Simulation summary

Crystal, Symmetry, Method, Bulk modulus [GPa]
tetragonal V₄Fe₂NiPtSn₄, I-4, DFT-PBEsol, 162
rhombohedral Ga₃Se₃S, R-3m, SevenNet-0 (machine-learned potential), 53
tetragonal Cu₄PtAl₅, P4/mmm, DFT-HSE06, 127
tetragonal CuGa₂PS₂, I-4m2, PET-MAD-S 1.6 (machine-learned potential), 77
orthorhombic Mn₂Ru₂PdPt₅Ni₆, Fmm2, PET-OMat-S (machine-learned potential), 175
tetragonal TiZnIn₂, P4/mmm, HSE03, 91
rhombohedral Ag₄Pb, R-3m, DFT-r2SCAN, 74
VRu3, Pm-3m, DFT-PBEsol, 306